First-principles data

* gas-phase ion-pair dissociation e⁻ + RhHCl → RhH⁺ + Cl⁻ + e⁻: B2GP-PLYP-D3(BJ)//ωB97X-D3(BJ) (remark: not checked against measurements) thermochemical threshold at 0 K 8.13 eV
* free-standing ZrO$_2$ slab (parent phase: tetragonal P42/nmc, orientation: (101), cation layers: 5), both surfaces with 1 × (2 F in place of one O) per 45 Å² cell each, indexed to a 3.6 Å × 3.6 Å × 5.2 Å cell: r2SCAN+rVV10 (remark: not checked against measurements) specific surface energy (mean of both faces, relative to the crystal and free HF and H2O at 0 K) 0.55 J/m², E$_{form}$ referenced to monoclinic P21/c bulk and free molecular HF and H$_2$O at 0 K 217.9 meV per cation, energy of the uncleaved crystal above the bulk monoclinic phase (space group P21/c) 60.9 meV per cation, E$_{sub}$ per substitution of 2 F for one O on the pristine slab, using HF and producing H$_2$O (negative when energetically favoured) -2.576 eV, absolute vacuum-level difference between the two surfaces 0.00 eV, IP − IP_bare (each from the bulk valence band edge and averaged over both faces) 0.79 eV
* single gas-phase pair of neutral Mn and Ru atoms, collision: head-on, energy: CM frame, electronic state: lowest found: scalar-relativistic Hartree-Fock (remark: not checked against measurements) minimum internuclear distance at a collision energy of 10 eV 1.623 Å, minimum internuclear distance at a collision energy of 30 eV 1.288 Å, minimum internuclear distance at a collision energy of 100 eV 1.017 Å, minimum internuclear distance at a collision energy of 300 eV 0.802 Å, minimum internuclear distance at a collision energy of 1000 eV 0.599 Å, minimum internuclear distance at a collision energy of 3000 eV 0.4177 Å
* amorphous indium gallium oxide with an atomic In:Ga ratio of 1:2, O atom (neighbours Ga at 1.81 Å (which has 3 O), Ga at 1.98 Å (6 O), In at 2.02 Å (6 O); 3.26 Å from the defect) at an O vacancy (charge +1; the missing O was bonded to 2 In and 1 Ga; nearest metals Ga at 1.9 Å, In at 2.1 Å, In at 2.7 Å, Ga at 3.5 Å and Ga at 3.5 Å): r2SCAN (remark: a learned potential made the glass; this form is never the stable one in HSE06) s-like net spin within the atom's PAW radius 0.003 electrons, α minus β p-electron population in the atom's PAW sphere 0.059 electrons
* Ruddlesden-Popper Sr5Ti4O13, stress-free, space group Ccce, the ideal Ruddlesden-Popper cell's axes a ≤ b: LDA (remark: the same calculation in r2SCAN+rVV10 missed its lab check; functionals disagree on whether it's polar; the soft mode is very sensitive to the pseudopotentials) soft-mode frequency ω$_s$ in the a direction 61 cm⁻¹, soft-mode frequency along the b axis 61 cm⁻¹, polar soft-mode frequency ω$_{SM}$ along c 180 cm⁻¹, fractional soft-mode contribution to ε$_{ion}$ along a 0.18, relative contribution of the soft mode to the lattice dielectric constant along b 0.18, soft-mode share of the c-axis lattice permittivity 0.16
* F on O's site in amorphous In-Ga-Zn oxide (In:Ga:Zn = 1:4:1), at an O site originally bonded to Ga at 1.83 Å, Ga at 1.87 Å, Ga at 1.97 Å, Fermi level at the conduction band minimum, against ½F2 and ½O2: r2SCAN (remark: a learned potential made the glass; not checked against measurements; one site in one model) defect formation energy, q = +1 -0.31 eV
* amorphous indium zinc oxide with an atomic In:Zn ratio of 1:1, In atom (neighbours O at 2.03, 2.09, 2.12, 2.18 and 2.32 Å; nearest metal Zn at 3.11 Å; 3.28 Å from the defect) at interstitial H (charge 0; as H on metal; nearest metals Zn at 1.7 Å, Zn at 1.8 Å, In at 2.4 Å, Zn at 3.2 Å and In at 3.3 Å): HSE06 on r2SCAN geometries (remark: a learned potential made the glass; the structure isn't a minimum in HSE06; this method's Ga and In couplings were 30 to 70% too small in two measured radicals; the isotropic part lacks core polarization; this form is never the stable one in HSE06) ¹¹⁵In isotropic hyperfine coupling constant -42.2 MHz, principal value of A(¹¹⁵In) with the smallest magnitude -40.9 MHz, principal value of A(¹¹⁵In) with the second-largest magnitude -41.8 MHz, strongest principal hyperfine coupling to the indium-115 nucleus -43.9 MHz
* the gas-phase reaction Sr(iPr-amd)2 + H2O → Sr(OH)(iPr-amd) + HiPr-amd, iPr-amd: N,N'-diisopropylacetamidinato: PBE0-D3(BJ) transition-state imaginary wavenumber (magnitude) 722 cm⁻¹, d(O-H) of the breaking bond in the transition state 1.185 Å, d(Sr-N) of the breaking bond in the transition state 2.828 Å, r‡(N···H), forming 1.314 Å, r‡(Sr···O), forming 2.402 Å
* OH-terminated amorphous SiO$_2$ (4.1 OH nm⁻²), reaction APTES → C9H22NO3Si* + H* (by N-H scission, opening one of the surface's Si-O bonds; APTES = (3-aminopropyl)triethoxysilane), A = 1.45 nm², P = 10 Pa: transition-state theory on r2SCAN+rVV10 (remark: this method missed its lab check on sticking probabilities; a lower path may exist; one patch of a glass that a learned potential made; the slab has a lower form; with estimated vibrations) log10 A (s⁻¹), reaction from the adsorbed state, 250 °C 12.9, base-10 logarithm of the unimolecular rate constant from the adsorbed state in s⁻¹ at 250 °C 1.4
* single gas-phase pair of neutral Ni and Re atoms, state: lowest found, energy reference: free atoms: scalar-relativistic r2SCAN (remark: not checked against measurements; lacks spin-orbit coupling, which matters here) interaction energy at a separation of 1.6 Å 4.123 eV, interaction energy at a separation of 1.8 Å -0.601 eV, interaction energy at a separation of 2 Å -2.113 eV
* amorphous InGaZnO$_4$ generated with a cooling rate of 3 K/ps, Zn atom (bonded to 4 O and 1 H; to 4 O without the defect; 1.97 Å from the defect) at interstitial H (charge -1; as H on metal; nearest metals Zn at 1.8 Å, Zn at 2.0 Å, Ga at 2.0 Å, Ga at 2.8 Å and Zn at 3.1 Å): r2SCAN (remark: not checked against measurements; a learned potential made the glass; usually not the lowest form at this charge; without the cell's charged background, about 0.2 eV higher per unit of positive charge; with the core hole its sign may differ) initial-state Zn 1s core-level binding energy shift relative to the Zn average in the defect-free film -0.21 eV, initial-state Zn 1s core-level binding energy shift relative to the same atom in the defect-free structure -0.11 eV
* 4H-SiC, Mo replacing Si, Si_k site, net magnetic moment 2 μB when the charge is 0 and 3 μB when it is -1: DD-r2SCAN (remark: the spin is unsure; such barriers missed their lab check, and real ones can be far lower) classical barrier to electron trapping by the defect in charge state 0, from configuration-coordinate curves 0.00 eV, activation barrier for capture of an electron at charge 0, Marcus model 0.00 eV
* gas-phase reaction Ta(NMe2)5 → Ta(NMe2)4 + NMe2: a collision-limit estimate on ωB97M-V//PBE0-D3(BJ) (remark: not checked against measurements) upper bound on log10(k∞/s⁻¹) at 200 °C -9.1, upper bound on log10(k∞/s⁻¹) at 300 °C -4.0, upper bound on log10(k∞/s⁻¹) at 400 °C -0.3
* bare TiN(100), reaction RuCp2 → C10H9Ru* + H* (by C-H scission, on the surface's metal atoms; RuCp2 = bis(cyclopentadienyl)ruthenium), 1.16 nm² cell, gas at 10 Pa: transition-state theory on r2SCAN+rVV10 (remark: this method missed its lab check on sticking probabilities) Arrhenius activation energy at 250 °C, relative to the adsorbed state 1.35 eV, log10 A (s⁻¹), reaction from the adsorbed state, 250 °C 12.4, base-10 logarithm of the unimolecular rate constant from the adsorbed state in s⁻¹ at 250 °C -0.6, log10 of the fraction of impinging molecules that react at 250 °C -10.2
* Ta$_3$AlC$_2$ MAX phase, r2SCAN lattice parameters and atomic positions: LAK + Boltzmann transport with a constant mean free path (remark: not checked against measurements) transverse ordinary magnetoresistance Δρ/ρ$_0$ (three-axis mean, B × mean free path = 100 T·nm) 8.8 %, transverse ordinary magnetoresistance Δρ/ρ$_0$ (three-axis mean, B × mean free path = 1000 T·nm) 290 %, longitudinal orbital MR ratio [ρ(B) − ρ(0)]/ρ(0) at Bℓ = 100 T nm, three-axis mean 2.3 %, longitudinal orbital MR ratio [ρ(B) − ρ(0)]/ρ(0) at Bℓ = 1000 T nm, three-axis mean 20 %
* three-reactant thermal ALD of rhodium on the Rh(111) facet, with a Rh(CH$_2$CHCH$_2$)(CO)$_2$ dose, then an O$_2$ dose, then a NH$_3$ dose, doses: 10 Pa for 2 s then 100 Pa for 10 s then 100 Pa for 10 s, with 5 s purges: a mean-field microkinetic model on RPBE//rev-vdW-DF2 (worse than guessing on published processes) (remark: this model missed its lab check; depends on steps whose barriers are unknown; the model has no sink for the precursor's carbon, so any that stays limits growth; no growth of Rh, with solid C favoured; that may be false, as this functional puts deposition too far uphill) net growth per cycle of rhodium at a deposition temperature of 100 °C 0.00 atoms/nm²
* CH$_3$NC(CH$_3$)NC* + O* -> CH$_2$NC(CH$_3$)NC* + OH* on Ni (111): RPBE//rev-vdW-DF2 (remark: not checked against measurements) reaction energy relative to isolated adsorbed species, without coadsorbate interactions 0.51 eV
* the reaction SiH3I* → SiH3* + I* on Ni/Si-terminated NiSi(111): r2SCAN+rVV10//rev-vdW-DF2 (remark: not checked against measurements) reaction energy relative to isolated adsorbed species, without coadsorbate interactions -1.51 eV
* OH-terminated amorphous Al$_2$O$_3$ (7.2 OH nm⁻²), reaction [C5H7O2]* + Hf(NMe2)4 → NMe2* + [C5H7O2]Hf(NMe2)3* (Hf(NMe2)4 = tetrakis(dimethylamido)hafnium) at a full inhibitor layer of acetylacetone (enol) (bound by Hacac + OH* → C5H7O2* + H2O; 3.6 per nm²), less one molecule per cell,, simulation cell cross-section 1.11 nm²: r2SCAN+rVV10 (remark: not checked against measurements; an unconfirmed saddle; one patch of a glass that a learned potential made; the slab has a lower form) transition-state energy relative to the separated reactants 1.57 eV, activation energy from the adsorbed state 2.37 eV
* β-Si3N4(0001) with 6.0 NH2 and 6.0 NH per nm², etch step (*N)2(*NH)SiCl + H2O(g) → (*N)2SiCl(OH)···*NH2 (H2O adding across the Si-N back bond (to *NH)), 1.50 nm² cell: HSE06-D3(BJ)//r2SCAN+rVV10 with a ωB97M-V cluster correction (remark: not checked against measurements; other bonds change too; the product isn't quite the equation's) energy of reaction (infinitely separated reactants to product) -1.00 eV
* rutile TiO2, (001) film strained 50% of the way to the lattice of IrO2, space group P42/mnm, the ideal rutile cell's axes a ≤ b: r2SCAN+rVV10 (remark: not checked against measurements) a 4.529 Å, b 4.529 Å, c 2.975 Å, V per formula unit 30.51 Å³
* Br-covered NbSi$_2$(10$\bar{1}$2) surface with Si termination (atomic Br adlayer), cell cross-section 1.53 nm^2: optB88-vdW//rev-vdW-DF2 (remark: not checked against measurements; the surface itself rearranges) mean reaction energy per adsorbate for forming the adlayer from Br$_2$(g), at 6.5 nm⁻² -1.87 eV, mean reaction energy per adsorbate for forming the adlayer from Br$_2$(g), at 7.8 nm⁻² -1.74 eV, mean reaction energy per adsorbate for forming the adlayer from Br$_2$(g), at 9.1 nm⁻² -1.57 eV
* W in No. 229, free-standing 0.6 nm diameter [110] nanowire, 8 atoms per unit cell: RPBE on rescaled r2SCAN geometries (remark: not checked against measurements) energy per atom relative to the bulk crystal at 0 K 2.189 eV atom⁻¹, (E − E$_{bulk}$)/A at 0 K (A the nominal surface area) 3.25 J/m²
* Ru(0001) (clean surface), C atom (in C5O5W; bonded to O and W, and to 3 Ru of the surface) of reacted W(CO)6 (split into C5O5W (on Ru) and CO (on Ru)), 0.99 nm⁻² coverage: r2SCAN ΔSCF on r2SCAN+rVV10 geometries (remark: its lab check passed, but had no case like this; other products may be lower) carbon 1s electron binding energy below the Fermi level after calibration against a single experimental peak 285.04 eV
* cassiterite (SnO$_2$), Hf replacing Sn, charge state 0, defect concentration 1×10²⁰ cm⁻³, T = 300 K, within the RTA: HSE06 (partly with r2SCAN force constants) + T-matrix and Boltzmann transport (remark: the same calculation in r2SCAN missed its lab check) vibrational frequency below which modes carry 50% of the phonon heat flux 2.9 THz, phonon mean free path (MFP) at which cumulative κ reaches 50% of the total 70 nm
* gaseous FeI(CO)2⁻, triplet, anion of: dicarbonyliodoiron: ωB97X-D3(BJ) Fe Hirshfeld charge -0.04 e, I Hirshfeld charge -0.45 e, q$_{Hirshfeld}$ per CO ligand -0.26 e, Hirshfeld spin population on the Fe atom 2.36, Hirshfeld spin population on the I atom 0.09, Hirshfeld spin density on each carbonyl ligand -0.22
* Zr substituting for Hf at the 180° domain wall on (010) in ferroelectric orthorhombic (Pca2_1) HfO$_2$, no sign change of the tetragonal X$_2$⁻ mode, polar layers in register, net charge 0, defect at fractional position (0, 0, 0) of the nonpolar parent, wall area 53 Å² per defect, wall migration by the shift-inside path (O stays in its cation tetrahedron): r2SCAN+rVV10 (remark: not checked against measurements) easier-direction activation barrier for a domain-wall step across the defect 0.213 eV, activation energy for the domain wall to step through the defect (harder direction) 0.247 eV, maximum cumulative energy rise as the domain wall passes the defect, easier direction 0.293 eV, maximum cumulative energy rise as the domain wall passes the defect, harder direction 0.297 eV, E$_b$ of the pristine domain wall (same wall area) 0.264 eV
* gas-phase reaction SiI3OCH(CH2N(CH3)2)(CH3) → SiI3OC(CH2)(CH3) + HN(CH3)2: RPBE//PBE0-D3(BJ) (remark: not checked against measurements) reaction enthalpy at 298 K 15.1 kJ mol⁻¹
* otherwise hydrogen-covered silicon (001)-(2×1) surface with SB steps in the rebonded configuration, reaction Ga(C2H5)3(g) → Ga(C2H5)2* + C2H5* (dissociative adsorption) at two neighbouring rebonded atoms at a step's foot (bare Si and bare Si), periodic surface cell, 4.73 nm²: RPBE//r2SCAN+rVV10 (remark: not checked against measurements) pre-reaction adsorption energy, negative when bound 0.14 eV, E$_{rxn}$ (product vs. separated reactants) -2.24 eV
* In$_2$O$_3$:H (Ia-3, [H] = 9.5×10²⁰ cm⁻³, 2.08% of O sites), periodic neutral impurities, r2SCAN lattice of the undoped host, spin-orbit coupling neglected: HSE06 on r2SCAN geometries (remark: this method missed its lab check) theoretical dopant-induced band-gap change ΔE$_g$ between host-derived band edges 0.140 eV
* bixbyite In$_2$O$_3$, Al replacing In, 6-coordinate In site, mean In–O bond length 2.18 Å, spin-only moments 1 μB (charge +1) and 0 μB (charge 0), charge +1 in a higher-lying local minimum: DD-r2SCAN + one-dimensional multiphonon theory with HSE06 coupling (remark: other routes probably dominate; such values missed their lab check badly, and real capture can be far faster) electron capture cross section by direct multiphonon emission at room temperature for the defect in charge state +1 3e-19 cm²
* the gas-phase reaction MnBr(CO)5 → MnBr(CO)4 + CO: a collision-limit estimate on CCSD(T)//PBE0-D3(BJ) (remark: not checked against measurements) upper bound on log10(k∞/s⁻¹) at 200 °C 5.3, upper bound on log10(k∞/s⁻¹) at 300 °C 7.6, upper bound on log10(k∞/s⁻¹) at 400 °C 9.2